formula & space group & method & remark & result \\
\hline
rhombohedral Fr$_3$Zn$_2$F$_8$ & #166 & r²SCAN & - & net spin moment (with spin-orbit coupling) 0.87 μB per formula unit \\
orthorhombic Y$_2$FeIr$_2$ & #71 & r²SCAN & - & bulk modulus 134 GPa \\
YPd2Pt & P4/mmm & r²SCAN & - & permittivity at 633 nm (ε1) 19; permittivity at 633 nm (ε2) 18 \\
Bi2MnTiO6 & Pm & r²SCAN+U & - & gap slope with pressure -131 meV/GPa; theoretical gap slope with log volume 6.84 eV; theoretical least direct gap slope with log volume 7.22 eV; log moment slope with log volume 0.05; hydrostatic bulk modulus 52.2 GPa \\
Ba3SrPtBi2 & Immm & r²SCAN+rVV10 & - & electron density of states mass 1.1 m_e; effective density of conduction states at 300 K 2.8e+19 per cm³; distance to the next conduction band 0.09 eV; hole mass 1.0 m_e; hole density of states mass 3.3 m_e; effective density of valence states at 300 K 1.5e+20 per cm³ \\
Sr2Au3Zn4Ga & P-4m2 & r²SCAN & metallic, and in good metals electrons carry most of the heat & bulk over shear modulus 4.41; longitudinal sound speed 3.23 km/s; transverse sound speed 1.35 km/s; mean sound speed 1.52 km/s; Debye temperature 164 K; minimum lattice thermal conductivity 0.43 W/(m K) \\
triclinic MgV$_6$O$_5$F$_{19}$ & #1 & r²SCAN+U+rVV10 & - & energy above hull 49 meV/atom; density 3.33 g/cm³ \\
hexagonal Nb$_2$V$_3$Al & #194 & r²SCAN & - & field gradient Vzz (Nb) -1.93 ×10²¹ V/m²; field gradient's asymmetry (Nb) 0.00; quadrupole coupling size (Nb) 15.0 MHz; highest NQR line (Nb) 2.49 MHz; field gradient Vzz (V) 3.55 ×10²¹ V/m²; field gradient's asymmetry (V) 0.15 \\
trigonal Hf$_3$AlCN & #164 & r²SCAN & - & states at the Fermi level 0.33 per eV per atom \\
Rb(NH3)2Se & C2/c & r²SCAN+rVV10 & - & colour CIELAB (L*) 40; colour CIELAB (a*) 33; colour CIELAB (b*) 2; colour CIELAB (C*) 33 \\
hexagonal Sc$_3$Zr$_3$RhTe$_2$ & #189 & r²SCAN & - & shear modulus 51.0 GPa; Young's modulus 130 GPa; Poisson ratio 0.27; density 6.43 g/cm³; hydrostatic bulk modulus 95.4 GPa; universal anisotropy index 0.19 \\
orthorhombic Cu$_2$InSn & #38 & r²SCAN & - & reflectance (450 nm) 74 %; reflectance (550 nm) 77 %; reflectance (633 nm) 75 %; reflectance (650 nm) 75 % \\